First-principles data

- cubic Ni$_{3}$Si (No. 221), vacancy-mediated lithium diffusion, Ni-site species + V_Ni pair, chemical-potential range cut off by elemental precipitation or spontaneous vacancies, stability against other compounds not imposed: r2SCAN (remark: this method missed its lab check; an upper bound; diffusion in real samples may be far faster) diffusion activation energy at the equilibrium vacancy concentration under Ni-rich conditions 2.59 eV, diffusion activation energy at the equilibrium vacancy concentration under Si-rich conditions 2.01 eV
- c-BN, magnesium-on-boron substitution next to an interstitial hydrogen atom (Mg$_{\mathrm{B}}$–H$_{\mathrm{i}}$), charge +1, spin 1/2, about Cs symmetry, nucleus: H with 1 N at 1.00 Å, part of the defect, 3.92 Å from the atom with the most spin: r2SCAN on HSE06 geometries (remark: probably depends on the cell's size) A$_{iso}$(¹H) -0.93 MHz, electron–nuclear dipolar coupling A$_{dip}$ of ¹H (A∥ = A$_{iso}$ + 2A_dip) 0.60 MHz, net unpaired spin inside the atomic Voronoi polyhedron 0.000 electrons
- wurtzite GaN (No. 186), manganese-on-gallium substitution next to a scandium-on-gallium substitution (MnGa–ScGa), charge +1, spin 3/2, about Cs symmetry, nucleus: Ga with 4 N at 1.93 to 1.97 Å, 3.19 Å from the atom with the most spin, mean of 2 alike: PBEsol on HSE06 geometries (remark: the isotropic part lacks core polarization) Fermi contact term for ⁶⁹Ga 33.5 MHz, dipolar hyperfine coupling T(⁶⁹Ga) (A∥ = A$_{iso}$ + 2T) 2.26 MHz
- rutile-structured TiO$_{2}$ with 2 indium substituted for titanium and 1 missing oxygen atom per 24 formula units, most favorable arrangement found, P1 symmetry, no external stress: r2SCAN+rVV10 (remark: not checked against measurements; the rutile cell can't hold a distortion that may lower it) O weight at the valence band maximum (VBM) 0.98, Ti character of the CBM 0.92, O character of the CBM 0.06
- pristine Mo(110) slab, band of the bend of CH bonded to two C and two Mo (mixed with the C-C stretch of C bonded to three C and Mo; one mode per cell) at the reacting site after the step Pt(MeCp)Me3 → Pt(MeCp)Me2* + Me*, cell covering 1.1 square nanometres: rev-vdW-DF2 (remark: not checked against measurements; other bonds also changed, which the equation doesn't show; the product may have lower forms) infrared band strength per cell for out-of-plane polarisation 0.0 km/mol
- amorphous indium-zinc oxide (1:3 In:Zn), In atom (bonded to 5 O; 2.98 Å from the defect) at an O vacancy holding two H (charge +2; as one H on metal and a hydroxyl; the missing O was bonded to 1 In and 3 Zn; nearest metals In at 1.9 Å, Zn at 2.2 Å, Zn at 2.2 Å, Zn at 2.3 Å and In at 3.3 Å): LAK on r2SCAN geometries (remark: such values missed their lab check, which had only other elements; a learned potential made the glass; the sign means little, as η is near 1) ¹¹⁵In nuclear quadrupole coupling constant (C_Q) 83 MHz
- single Cl atom on free-standing 1H-MoS$_{2}$ (monolayer), O_S substitutional defect on the upper face: RPBE-D3(0) on r2SCAN+rVV10 geometries (remark: r2SCAN+rVV10 missed the one such barrier measured; bonds of the sheet break open; new bonds form within the sheet; partly strain, at r2SCAN+rVV10's lattice constant) energy at the permeation saddle point (free-atom limit taken as zero) 6.60 eV, transition-state energy for crossing the sheet vs. ½ Cl$_{2}$ 7.90 eV, transmission transition-state energy referenced to the adsorbed atom on the undefected layer 7.46 eV
- 3C-SiC, scandium-on-silicon substitution (ScSi), total magnetic moment 0 μB for q = +1 and 1 μB for q = 0: HSE06 (remark: the spin is unsure; may be a broken-symmetry spin state; the carrier changes its orbital on the way; from an extrapolated curve; such barriers missed their lab check, and real ones can be far lower) classical hole capture barrier at charge 0 from the configuration coordinate diagram 0.08 eV, E$_{b}$ (Marcus), hole capture, q = 0 0.08 eV
- amorphous In-Ga-Zn oxide (In:Ga:Zn = 1:4:1), O atom (neighbours Ga at 1.86 Å (which has 4 O), Ga at 1.91 Å (5 O), In at 2.17 Å (5 O)), defect-free, quenched sample 3: r2SCAN ΔSCF (remark: not checked against measurements; a learned potential made the glass) O 1s binding energy relative to the average for oxygen in the defect-free film -0.37 eV
- a-InGaZnO (In:Ga:Zn = 1:3:6), O atom (bonded to 1 Ga and 3 Zn; 2.78 Å from the defect) at interstitial H (charge -1; as H on metal; nearest metals Zn at 1.7 Å, Zn at 1.8 Å, Zn at 1.9 Å, Zn at 2.4 Å and Ga at 3.1 Å): r2SCAN (remark: not checked against measurements; a learned potential made the glass; usually not the lowest form at this charge; includes a lasting rearrangement of the glass; without the cell's charged background, about 0.2 eV higher per unit of positive charge; with the core hole its sign may differ) initial-state ΔBE(O 1s) vs. the O mean in the defect-free film -0.22 eV, initial-state ΔBE(O 1s) vs. the same atom without the defect -0.21 eV
- trigonal Ta$_{2}$N (No. 162), vanadium-on-tantalum substitution: optB86b-vdW on r2SCAN geometries (remark: not checked against measurements) dissolution energy of V with elemental bulk V and Ta as reference states 0.21 eV
- H at an interstitial site in amorphous In-Hf-Zn oxide (In:Hf:Zn = 3:1:2 at. ratio), model 3 (145 atoms/cell), Fermi level at E$_{C}$, reservoir ½H$_{2}$: HSE06 (remark: a learned potential made the glass; not checked against measurements) min. E$_{f}$ over sites (charge state +1) -0.94 eV, formation energy at the most stable site in charge state -1 (hydride only at charge -1) 0.41 eV
- amorphous Ga-Zn oxide (Ga:Zn = 2:1), Ga atom (neighbours O at 1.83, 1.85, 1.87 and 1.87 Å; nearest metal Ga at 2.88 Å), defect-free, quenched sample 4: r2SCAN ΔSCF (remark: not checked against measurements; a learned potential made the glass) Ga 2p binding energy relative to the average for gallium in the defect-free film 0.30 eV
- an O vacancy near the interface of Al2O3 on Ge(001), 0.6 Å into the amorphous Al2O3 from interface 2, the lower (001) face of Ge against Al2O3, at a site bonded to 1 Al + 2 Ge: HSE06 (remark: one site in one model; shallow levels aren't counted) stable charge state throughout the Ge band gap 0.00 e
- bare monoclinic HfO2(-111), band of the skeletal bend at N bonded to two C and Hf (mixed with the Hf-N stretch of N bonded to two C and Hf; rock of CH3 bonded to N; the higher in wavenumber of 2 such; one mode per cell) at the reacting site after the step SiMe2(NMe2)2 → SiMe2(NMe2)* + NMe2*, 1.3 nm² cell: PBEsol (remark: such values missed their lab check in r2SCAN+rVV10; the product may have lower forms) harmonic frequency ω 510 cm-1
- association complex formed by Rh(CH$_{3}$)F$_{5}$ and Al(CH$_{3}$)$_{3}$ in the gas phase before they exchange ligands to yield Rh(CH$_{3}$)$_{2}$F$_{4}$ and Al(CH$_{3}$)$_{2}$F, 2S + 1 = 4: r2SCAN-D4//ωB97X-D3(BJ) (remark: not checked against measurements; a species has a lower, rearranged form; a species is a high-lying quartet, not what would really form) enthalpy change from the free reactants at 298 K -354.3 kJ mol⁻¹